Simulation summary

Crystal & System & Functional & Remark & Result \\
\hline
amorphous SiO2 (OH/Si = 1/6, modeled as Si36O75H6) & reaction Si-OH + HF → Si-F + H2O of one molecule with one Si-OH bond, at one 1.62 Å bond picked for a low transition state, with the attacked Si bonded to 4 O, and the leaving O to 1 H and 1 Si at an angle of 122° to the bond & r2SCAN on r2SCAN+rVV10 geometries & the same calculation in r2SCAN+rVV10 missed its lab check on reaction energies; the glass is a bond-switching model; counted from a lower form of the glass & ΔE_rxn (vs. free molecule + empty glass, by-product removed to the gas phase, negative = favourable) -0.31 eV \\
activated complex in the gas-phase reaction between Al(CH3)3 and Si(OH)(OSiH3)3 yielding Al(CH3)2(OH) and Si(CH3)(OSiH3)3 & singlet path; second reactant: a molecular model of a lone silanol; surface modeled: silica & ωB97X-D3(BJ) & - & breaking Al–C bond length 2.42 Å; Mayer bond order of the breaking Al–C bond 0.26; breaking Si–O bond length 1.89 Å; Mayer bond order of the breaking Si–O bond 0.69; interatomic distance R(Al-O) of the incipient bond 1.78 Å; Mayer's bond order for the nascent aluminum-oxygen bond 0.76 \\
amorphous-phase Ga2O3 & O atom (bonded to 3 Ga; 2.40 Å from the defect) (the lower in shift of 2 such) at an O vacancy holding two H (charge 0; as two H on metals; the missing O was bonded to 4 Ga; nearest metals Ga at 1.8 Å, Ga at 2.1 Å, Ga at 2.2 Å, Ga at 2.3 Å and Ga at 3.2 Å) & r2SCAN & not checked against measurements; a learned potential made the glass; with the core hole its sign may differ & O 1s BE shift (initial state only) vs. mean O BE of the defect-free film -0.23 eV; O 1s binding energy shift in the initial-state approximation, relative to the same atom without the defect -0.43 eV \\
gas-phase reaction Al(N(CH3)2)2(acac) → Al(CH3C(O)CHC(CH2)O)(N(CH3)2) + HN(CH3)2 & acac: acetylacetonate & r2SCAN-D4//PBE0-D3(BJ) & the same calculation in ωB97M-V missed its lab check on main-group barriers; the saddle lies below the separated products & ΔH‡_298 (single step) 111.5 kJ mol⁻¹ \\
dissociative electron attachment to gas-phase ReO2 yielding O⁻ and ReO & - & ωB97M-V//ωB97X-D3(BJ) & not checked against measurements; a ground state's spin is unsure; lacks the spin-orbit correction & thermochemical onset at 0 K 5.16 eV \\
gas-phase dissociative ionization e⁻ + Nb(NtBu)Br3 → NbBr3⁺ + NtBu + 2 e⁻ & - & ωB97M-V//ωB97X-D3(BJ) & not checked against measurements & thermochemical onset at 0 K 13.38 eV \\
non-crystalline In–Ga–Zn oxide with [In]:[Ga]:[Zn] = 1:3:2 & Ga atom (bonded to 4 O at 1.83 to 1.88 Å) (the higher in coupling of 2 such), defect-free, quenched sample 1 & LAK on r2SCAN geometries & such values missed their lab check; a learned potential made the glass & NQCC C_Q for Ga-71 -14.8 MHz \\
amorphous HfO2 surface bearing 6.7 OH groups per nm² & reaction O-H* + Hf(NMe2)4 → O-Hf(NMe2)3* + HNMe2 (Hf(NMe2)4 = tetrakis(dimethylamido)hafnium) at a full inhibitor layer of (diethylamino)trimethylsilane (bound by SiMe3(NEt2) + H* → SiC3H9* + C4H11N; 2.5 per nm²), 1.19 nm² cell, gas at 10 Pa & transition-state theory on r2SCAN+rVV10 & not checked against measurements; one patch of a glass that a learned potential made; the top may be a constrained point on the way into the layer; with estimated vibrations & Arrhenius activation energy of the reaction from the adsorbed state at 250 °C 1.55 eV; log10 of the prefactor of the reaction from the adsorbed state in s⁻¹ at 250 °C 9.9; common logarithm of the forward reaction rate coefficient (per second, from the adsorbed state) at 250 °C -5.1; decadic logarithm of the reaction probability per incident molecule at 250 °C -16.8 \\